First-principles data

| Crystal | Symmetry | System | Functional | Remark | Result | observed |
|---|---|---|---|---|---|---|
| Ni2AlSb | P4mm | +3% biaxial strain in the (100) plane, other dimensions held | GGA-PBE | - | mean distance to the nearest neighbour 2.527 Å; shortest distance from Al to its first shell of neighbours 2.454 Å; longest distance from Al to its first shell of neighbours 3.079 Å | - |
| delta′-NbN | P63/mmc | - | r²SCAN | - | lowest optical phonon at the zone centre (negative if imaginary) 174.8 cm⁻¹ | - |
| Pb2AlTaO6 | P4/mmm, #123 | - | revTPSS | - | volume 12.3 Å³/atom | - |
| CoFe | Cmmm, #65 | uniaxial strain ∥ [001]: +2.25% | GGA-PBEsol | - | density of states within about 0.2 eV of the Fermi level 0.890 states/eV per atom; mean Fermi velocity 3.570 10⁵ m/s; spin polarisation near the Fermi level -60.48 %; largest spin moment on one atom 2.560 μB; energy relative to the unstrained cell 4.326 meV/atom; uniaxial stress, positive in tension 6.039 GPa | unstrained CoFe (Pm-3m): ordered moment 2.9 μB (for Fe, ordered alloy, neutron diffraction and magnetometer) |
| Ruddlesden-Popper Sr2ZrO4 | I4/mmm | +2.4% biaxial strain in the (001) plane, other dimensions held | r²SCAN | doubtful | electron effective mass 0.57 m_e | - |
| InH2F | P4/mmm, #123 | - | PET-MAD-S 1.6 (machine-learned potential) | - | volume 15.0 Å³/atom | - |
| Co5Pd | P-3m1, #164 | -2.4% [1-100] uniaxial strain, lateral dimensions fixed | GGA-PBEsol | - | mean distance to the nearest neighbour 2.423 Å; shortest distance from Pd to its first shell of neighbours 2.483 Å; longest distance from Pd to its first shell of neighbours 2.841 Å | - |
| InBiSe | P3m1, #156 | - | GGA-PBEsol | - | lattice constant a 4.088 Å; lattice constant c 22.59 Å; density 8.183 g/cm³; mean distance to the nearest neighbour 2.971 Å | - |